1. ZnAuSr2 (P2_1/m, no. 11): r²SCAN average distance from the Au site to its 2 nearest neighbors 2.678 Å